DFT results

Q: What does PW91 give for LiCl in P63mc?
A: The calculated smallest direct gap is 6.055 eV.
As measured, LiCl (rock-salt, Fm-3m) has a band gap of 9.5 eV (approximate).

Task: estimate the HSE06 hybrid DFT result for tetragonal BaTiO3 in P4mm (-0.75% biaxial strain in the (001) plane).
Answer: calculated smallest direct gap 3.767 eV
Measurements on unstrained BaTiO3 (P4mm) find a smallest direct gap of 3.05 eV (298 K, optical absorption).

Task: estimate the PBE+D3(BJ) result for BiCl3 in C2/m (in the BiBr3 lattice).
Answer: calculated smallest direct gap 3.245 eV

Task: estimate the HSE06@PBE result for NaNbS2 in P63/mmc (-2.25% biaxial strain in the (0001) plane).
Answer: calculated smallest direct gap 1.866 eV

Q: What does GW (G0W0 from PBEsol) give for YAlN2 in R3m?
A: The calculated smallest direct gap is 3.322 eV.

Q: What does DFT-LDA give for In2GaAl2Sb5 in Cm?
A: The calculated smallest direct gap is 0.449 eV.

Task: estimate the r2SCAN meta-GGA result for Ga2AlPAs2 in Pm.
Answer: calculated smallest direct gap 1.666 eV

Q: What does HSE06@PBE give for ordered Ba0.5Ca0.5F2 in R-3m?
A: The calculated smallest direct gap is 8.854 eV.

Q: What does GFN1-xTB (tight binding) give for a sheet of MoSSe?
A: The calculated smallest direct gap is 1.366 eV.

Q: What does PBE0@PBE give for ordered Ga0.125Al0.875N in P3m1?
A: The calculated smallest direct gap is 5.352 eV.

Q: What does HSE03 give for stannite Cu2HgGeS4 in I-42m (+2.25% biaxial strain in (001), no Poisson relaxation)?
A: The calculated smallest direct gap is 0.714 eV.
Measurements on unstrained Cu2HgGeS4 (high-temperature orthorhombic, Pmn21) find a band gap of 1.6 eV.

Task: estimate the RPBE result for rhombohedral BiAlO3 in R3c.
Answer: calculated smallest direct gap 3.110 eV

Q: What does HSE06 hybrid DFT give for a sheet of MoO3 (-1.5% biaxial strain in its plane)?
A: The calculated smallest direct gap is 3.585 eV.

Q: What does GLLB-SC give for RuIn3 in P42/mnm (+3% uniaxial strain along [001])?
A: The calculated smallest direct gap is 0.894 eV.

Task: estimate the revPBE result for BaCaTi2O6 in Cmcm.
Answer: calculated smallest direct gap 1.793 eV

Task: estimate the DFT (PBE) result for matlockite-type BaFCl in P4/nmm (+1% uniaxial strain along [110], other dimensions held).
Answer: calculated smallest direct gap 5.483 eV